compound; space group; functional; result
Ba2Ag5Ga5; Amm2; r²SCAN; "states at the Fermi level per eV per atom of its element (Ba 5d) 0.57; states at the Fermi level per eV per atom of its element (Ag 4d) 0.051; states at the Fermi level per eV per atom of its element (Ga 4s) 0.064; states at the Fermi level per eV per atom of its element (Ga 4p) 0.31"
Nb12P7; P-6; r²SCAN; "states at the Fermi level per eV per atom of its element (Nb 4d) 0.42; states at the Fermi level per eV per atom of its element (P 3p) 0.087"
CaSc3; P-6m2, hexagonal; r²SCAN; "states at the Fermi level per eV per atom of its element (Ca 3d) 0.41; states at the Fermi level per eV per atom of its element (Sc 3d) 0.73"
Ca2Pt2Ag; C2/c; r²SCAN; "states at the Fermi level per eV per atom of its element (Ca 3d) 0.19; states at the Fermi level per eV per atom of its element (Pt 5d) 0.15; states at the Fermi level per eV per atom of its element (Ag 4d) 0.044"
Y3Pd2; P4/mbm, tetragonal; r²SCAN; "states at the Fermi level per eV per atom of its element (Y 4d) 0.80; states at the Fermi level per eV per atom of its element (Pd 4d) 0.091"
Ti4Ir5Al; P4/mmm; r²SCAN; "states at the Fermi level per eV per atom of its element (Ti 3d) 1.34; states at the Fermi level per eV per atom of its element (Ir 5d) 0.78; states at the Fermi level per eV per atom of its element (Al 3p) 0.18"
LaIr; P63/mmc, hexagonal; r²SCAN; "states at the Fermi level per eV per atom of its element (La 5d) 0.40; states at the Fermi level per eV per atom of its element (La 4f) 0.030; states at the Fermi level per eV per atom of its element (Ir 5d) 0.078"
Fe2Ge; Pnma, orthorhombic; r²SCAN; "states at the Fermi level per eV per atom of its element (Fe 3d) 0.73; states at the Fermi level per eV per atom of its element (Ge 4s) 0.052; states at the Fermi level per eV per atom of its element (Ge 4p) 0.28"
Ca3Mg7Ga4; C2/m, monoclinic; r²SCAN; "states at the Fermi level per eV per atom of its element (Ca 3d) 0.46; states at the Fermi level per eV per atom of its element (Ga 4s) 0.020; states at the Fermi level per eV per atom of its element (Ga 4p) 0.74"
CuPtO4; P21/c; r²SCAN+U; "states at the Fermi level per eV per atom of its element (Cu 3d) 0.19; states at the Fermi level per eV per atom of its element (Pt 5d) 0.25; states at the Fermi level per eV per atom of its element (O 2p) 0.17"
MnSc3N4; Cmmm, orthorhombic; r²SCAN; "states at the Fermi level per eV per atom of its element (Mn 3d) 0.23; states at the Fermi level per eV per atom of its element (Sc 3d) 0.040; states at the Fermi level per eV per atom of its element (N 2p) 0.070"
Ta4GaC2P; P-6m2, hexagonal; r²SCAN; "states at the Fermi level per eV per atom of its element (Ta 5d) 0.47; states at the Fermi level per eV per atom of its element (Ga 4s) 0.025; states at the Fermi level per eV per atom of its element (Ga 4p) 0.17; states at the Fermi level per eV per atom of its element (C 2p) 0.082; states at the Fermi level per eV per atom of its element (P 3p) 0.087"